Calculated properties

| formula | symmetry | system | functional | remark | result |
|---|---|---|---|---|---|
| Au$_{3}$Li | Pm$\bar{3}$m, cubic | - | PBEsol | - | longitudinal speed of sound in a polycrystal 3.360 km/s; transverse speed of sound in a polycrystal 1.502 km/s; elastic Debye temperature 201.1 K |
| Si$_{6}$Ta$_{2}$Ti | C222, orthorhombic | uniaxial strain ∥ [010]: -1% | PBE | - | density of states within about 0.2 eV of the Fermi level 0.240 states/eV per atom; energy relative to the unstrained cell 1.605 meV/atom; uniaxial stress, positive in tension -3.512 GPa |
| ordered AlAs$_{0.5}$Sb$_{0.5}$ | R3m, rhombohedral | uniaxial strain ∥ [11$\bar{2}$0]: +1% | optB88-vdW | - | energy relative to the unstrained cell 0.736 meV/atom; uniaxial stress, positive in tension 0.873 GPa |
| N$_{2}$VW | Pmm2, orthorhombic | - | r2SCAN | - | formation energy -0.84 eV/atom |
| SrGeO3 | R32 | at 20 GPa | rigid-ion Morse (force field) | without LO-TO splitting | highest zone-center phonon frequency 944 cm-1 |
| Ge$_{2}$PbSi | P3m1, trigonal | (0001) plane strained biaxially by -0.8% | PBEsol | - | density of states within about 0.4 eV of the Fermi level 0.190 states/eV per atom; energy relative to the unstrained cell 1.201 meV/atom; mean in-plane stress, positive in tension -0.867 GPa |
| AlAs$_{2}$Ga$_{5}$P$_{4}$ | Cm, monoclinic | - | PBEsol+SOC | - | hole mass (harmonic mean over directions) 0.193 m_e |
| Pb9Si7 | Cm | on the lattice of Sn9Si7 | LAK | - | calculated band gap 0.00 eV |